First-principles data

| Crystal | Space group | Case | Method | Remark | Result |
|---|---|---|---|---|---|
| cubic Cu | Fm-3m, No. 225 | Cl adatom on the (111) surface, hcp-hollow Cl, 3-fold coordinated by terrace Cu in the middle of a terrace 12.4 Å across, non-reconstructed (557) slab with close-packed A-type edges (square microfacets), 7.6 Å of step per Cl atom | RPBE on rescaled PBEsol geometries | not checked against measurements | energy relative to its best terrace site 0.03 eV |
| clean Mo(110) surface | - | reaction C4H7O* → C3H7* + CO* at a full inhibitor layer of butanoic acid (bound by nPrCOOH → C4H7O* + O* + ½ H2; 3.9 per nm²), slab cell with a surface area of 1.54 nm² | transition-state theory on rev-vdW-DF2//r2SCAN+rVV10 | r2SCAN+rVV10 missed its lab check on layers' densities and losses | Arrhenius activation energy of the forward reaction (250 °C) 1.39 eV; log10 of the rate constant of the forward reaction in s⁻¹ (250 °C) -0.1; log10 of the forward rate per site in s⁻¹, ignoring the reverse reaction (250 °C) -0.1 |
| gas-phase dissociative ionization e⁻ + AlMe2(OSiMe3) → AlMe(OSiMe3)⁺ (rearranged) + CH3 + 2 e⁻ | - | - | PBE0-D3(BJ)//ωB97X-D3(BJ) | not checked against measurements | thermochemical threshold energy at 0 K 9.54 eV |
| gaseous Ir(SiH3)(CO)2⁺ | - | doublet, cation of: dicarbonyl(silyl)iridium | ωB97X-D3(BJ) | - | Ir-Si distance 2.372 Å; Ir-C distance (center to ligand) 1.975 Å; C-Ir-C angle 176 degrees; C-Ir-Si angle 88 degrees |
| fluorinated rutile TiO2(110) with terminal and bridging F coverages of 5.2 and 5.2 nm⁻² | - | surface Ti atom (bonded to 4 O and 2 F; 1.9 Å below the surface's top heavy atom; one of 6 alike) | r2SCAN on r2SCAN+rVV10 geometries | one of several forms of this termination; the surface is metastable, as it has a lower form | Bader charge of Ti (ground state) 2.36 e |
| pair of neutral Sn and Xe atoms in vacuum | - | energies in the center-of-mass system, collision at zero impact parameter, lowest state found | scalar-relativistic LDA | not checked against measurements | distance of closest approach (at 1 eV) 2.432 Å; distance of closest approach (at 3 eV) 2.217 Å; distance of closest approach (at 10 eV) 1.920 Å; distance of closest approach (at 30 eV) 1.617 Å; distance of closest approach (at 100 eV) 1.281 Å; distance of closest approach (at 300 eV) 1.009 Å |
| polar orthorhombic (Pca21) ZrO2 with Sc on 6.25% of the cation sites and compensating vacancies on 1.56% of the O sites | - | (111) film at +1% biaxial strain, one quasi-random Zr30Sc2O63 cell, uniform polarization reversal through the tetragonal structure | PBEsol | not checked against measurements | switching barrier 29.0 meV per formula unit; energy of the reversed state relative to the start, with the dopants left in place 5.6 meV per formula unit; spontaneous polarization (half the charge switched along c) 48.0 μC/cm² |
| baddeleyite (ZrO2) | - | C at the O position paired with H at an interstitial site (C_O–H_i), charge 0, spin 1/2, on the O site with 3 Zr at a mean 2.09 Å, about C1 symmetry, nucleus: O with 3 Zr at 2.06 to 2.16 Å, 2.9 Å from the atom with the most spin | PBEsol on HSE06 geometries | this charge is never the stable one | isotropic ¹⁷O hyperfine coupling a -7.95 MHz; axial ¹⁷O hyperfine coupling b (A∥ = a + 2b) -5.08 MHz; quadrupole coupling eQVzz/h of ¹⁷O -0.56 MHz; net spin on the atom (in its Voronoi cell) 0.037 electrons |
| hexagonal MoP | P-6m2, No. 187 | freestanding [10-10]-oriented nanowire, 0.81 nm in diameter,, 20 atoms per unit cell, composition Mo10P10 | RPBE on rescaled r2SCAN geometries | this method missed its lab check on elements' work functions; partly reconstructed from the ideal cut; counted from a Fermi level inside its gap | work function 4.45 eV |
| bare TiN(100) slab | - | reaction RuO4 → RuO3* + O* at a full inhibitor layer of butylphosphonic acid (bound by BuPO3H2 → PC4H10O3* + ½ H2; 5.6 per nm²), less one molecule per cell,, slab cell with a surface area of 1.78 nm² | rev-vdW-DF2//r2SCAN+rVV10 | not checked against measurements; a surface atom is drawn up, over an unknown barrier; its electronic state is in doubt | reaction energy (from the separated reactants to the adsorbed products) -2.66 eV |
| atomic N adsorbed on a-HfO2 with 6.7 OH nm⁻² | - | adsorbate density 0.84 nm^-2 | r2SCAN+rVV10 | one small patch, and a learned potential made the glass; a bond of the surface opens | deformation energy of the surface 1.85 eV; interaction energy of the deformed adsorbate and surface -3.52 eV; nonlocal dispersion term of the adsorption energy -0.11 eV; zero-point energy change on adsorption 0.10 eV; highest harmonic wavenumber of the adsorbate 1130 cm-1 |
| gaseous SbFCl2 | - | name: dichlorofluoroantimony | ωB97X-D3(BJ) | - | Hirshfeld charge on the Sb atom 0.57 e; Hirshfeld charge on the F atom -0.25 e; Hirshfeld charge on each Cl atom -0.16 e |
| low-density amorphous InGaZnO4 (5.53 g/cm³) | - | In atom (bonded to 5 O; 3.92 Å from the defect) at an O vacancy holding one H (charge +1; as H on metal; the missing O was bonded to 3 In and 1 Zn; nearest metals In at 1.8 Å, In at 2.5 Å, In at 2.8 Å, In at 2.9 Å and Zn at 3.0 Å) | LAK on r2SCAN geometries | such values missed their lab check, which had only other elements; a learned potential made the glass | quadrupole coupling C_Q of ¹¹⁵In 179 MHz |
| amorphous SiO2 with 4.1 OH per nm² | - | reaction [C4H12NSi]* + Mo(C6H6)2 → [C4H12NSi]Mo(C6H6)* + C6H6 at a full inhibitor layer of bis(dimethylamino)dimethylsilane (bound by SiMe2(NMe2)2 + H* → SiC4H12N* + C2H7N; 2.1 per nm²), 1.45 nm² cell, gas at 10 Pa | transition-state theory on r2SCAN+rVV10 | not checked against measurements; from a constrained structure, not a true saddle; one patch of a glass that a learned potential made; the slab has a lower form; with estimated vibrations | Arrhenius activation energy of the reaction from the adsorbed state (250 °C) 1.75 eV; log10 of the prefactor of the reaction from the adsorbed state in s⁻¹ (250 °C) 12.0; log10 of the rate constant of the reaction from the adsorbed state in s⁻¹ (250 °C) -4.8 |
| gas-phase reaction SiH3OCH(CH2N(CH3)2)(CH3) → SiHOCH(CH2N(CH3)2)(CH3) + H2 | - | - | ωB97M-V//PBE0-D3(BJ) | not checked against measurements | reaction enthalpy at 298 K 115.1 kJ/mol |
| Σ59 (7-13)[11-2] symmetric tilt grain boundary in CsCl-type IrAl | - | - | r2SCAN | not checked against measurements | grain boundary energy 1.613 J/m²; excess volume per area 0.52 Å |
| glassy In2O3 | - | O atom (bonded to 3 In at 2.04 to 2.14 Å), non-defective cell, melt-quench realization 3 | r2SCAN | such values missed their lab check; a learned potential made the glass | quadrupole coupling C_Q of ¹⁷O 5.06 MHz; field-gradient asymmetry η 0.59 |
| the gas-phase ligand exchange IrF6 + Al(CH3)3 → Ir(CH3)F5 + Al(CH3)2F | - | - | PW6B95-D3(BJ)//ωB97X-D3(BJ) | not checked against measurements; strong spin-orbit coupling is left out | reaction enthalpy at 298 K -201.9 kJ/mol |
| pair of neutral Kr and Tc atoms in vacuum | - | zero of energy at infinitely separated atoms, lowest electronic state obtained | scalar-relativistic MP2 | not checked against measurements; less sure, as one determinant describes the pair poorly | interaction energy (2 Å apart) 3.796 eV |
| hexagonal Zr5Sb4 | P6_3/mcm, No. 193 | - | r2SCAN | - | lattice constant a 8.825 Å; lattice constant c 5.941 Å |
| tetragonal MoSi2 | I4/mmm, No. 139 | vacancy-mediated migration of Pt, substitutional on the Si site, paired with V_Si | r2SCAN | not checked against measurements; an upper bound; activation energies built on it missed their lab check | migration barrier (within the (001) plane) 1.06 eV; upper bound on the migration barrier (in all three dimensions) 2.98 eV; top of the highest hop in which the guest moves (above the lowest guest-vacancy pair) 0.35 eV |
| a-In-Zn-O (cation ratio In:Zn = 1:1) | - | H atom (neighbours Zn at 1.69 Å (which has 3 O), Zn at 1.84 Å (4 O), In at 2.20 Å (5 O); nearest O at 2.67 and 2.69 Å) at interstitial H (charge -1; as H on metal; nearest metals Zn at 1.7 Å, Zn at 1.8 Å, In at 2.2 Å, Zn at 3.3 Å and Zn at 3.3 Å) | LAK on r2SCAN geometries | such values missed their lab check, which had only other elements; a learned potential made the glass; usually not the lowest form at this charge; includes a lasting rearrangement of the glass | quadrupole coupling C_Q of ²H 0.049 MHz; field-gradient asymmetry η 0.59 |
| a-InGaZnO (In:Ga:Zn = 2:1:3) | - | O atom (bonded to 2 Ga and 2 Zn; 2.45 Å from the defect) at interstitial H (charge -1; as a hydroxyl; nearest metals Ga at 2.4 Å, Zn at 2.5 Å, Zn at 2.5 Å, In at 2.5 Å and Zn at 2.6 Å) | LAK on r2SCAN geometries | such values missed their lab check; a learned potential made the glass; it may ionize in a larger cell; metals trap two of the electrons, and in HSE06 such forms are almost never as stable as charge +1; includes a lasting rearrangement of the glass | quadrupole coupling C_Q of ¹⁷O -2.45 MHz |
| OH-containing amorphous SiO2 (OH/Si molar ratio 1/6, cell composition Si36O75H6) | - | one NH3 molecule, site of lowest insertion energy in one supercell, nearest atom of the unperturbed glass 2.52 Å from its center, tightest contact N–H 1.65 Å | r2SCAN on r2SCAN+rVV10 geometries | not checked against measurements; the glass is a bond-switching model | solution energy (from the free gas, negative if bound) -0.56 eV |